Calculations on a neutral Xe interstitial defect in VInCaF6 (P312, #149) (27-atom simulation cell) with MS-PBEl yield a net spin magnetisation per cell of 6 μ_B and a largest local magnetic moment (spin contribution) of 1.901 μ_B.
With DFT (PBEsol), we obtain for a substitutional Sc impurity at the Zr site (next to 6 S) in Zr2Hf3S6Se4 (P3m1, #156) (on 1 of 6 sublattice sites) (remark: doubtful) a net spin magnetisation per cell of 0.000 μ_B and a largest local magnetic moment (spin contribution) of 0.000 μ_B.
With AM05, we obtain for a neutral Np vacancy in NpAs2 (P4/nmm) (24-atom cell) (remark: doubtful) a net spin magnetisation per cell of 18.61 μ_B.
With DFT (PBEsol), we obtain for Pd substituting for Co in Ir7Co (Fm-3m) (1 in 4) (remark: doubtful) a net spin magnetisation per cell of 5.679 μ_B.
With r2SCAN+rVV10, we obtain for a substitutional vanadium impurity at the Cr site in C40 CrSi2 (P6222, #180) (on 1 of 9 sublattice sites) a net spin magnetisation per cell of 0.938 μ_B and a largest local magnetic moment (spin contribution) of 0.279 μ_B.
With vdW-DF-cx, we obtain for a neutral Ca monovacancy (site 2 of 2) in AgCa2O6I (R3, #146) (30-atom simulation cell) a net spin magnetisation per cell of 1.974 μ_B and a largest local magnetic moment (spin contribution) of 0.362 μ_B.
Calculations on a substitutional Zn impurity at the Ta site in double perovskite TaAlSr2O6 (Fm-3m, #225) (on 1 of 4 sublattice sites) with N12 (remark: doubtful) yield a net spin magnetisation per cell of 3.001 μ_B.
With r2SCAN meta-GGA, we obtain for a substitutional Sn impurity at the Sc site (site 2 of 2) in bixbyite Sc2O3 (on 1 of 16 sublattice sites) a net spin magnetisation per cell of 1 μ_B and a largest local magnetic moment (spin contribution) of 0.220 μ_B.